amorphous InGaZnO₄ with a low mass density of 4.75 g cm⁻³, O atom (bonded to 1 In, 1 Ga and 1 Zn; to 2 In, 1 Ga and 1 Zn without the defect; 2.78 Å from the defect) at an O vacancy holding one H (charge -1; as H on metal; the missing O was bonded to 2 In and 1 Ga; nearest metals Ga at 1.7 Å, In at 1.9 Å, Ga at 3.3 Å, Zn at 3.6 Å and In at 3.7 Å) by r2SCAN (remark: not checked against measurements; a learned potential made the glass; it may ionize in a larger cell; metals trap two of the electrons, and in HSE06 such forms are almost never as stable as charge +1; without the cell's charged background, about 0.2 eV higher per unit of positive charge; with the core hole its sign may differ) => initial-state O 1s binding-energy shift (relative to its element's mean in the defect-free film) -0.47 eV, initial-state O 1s binding-energy shift (relative to the same atom without the defect) -0.59 eV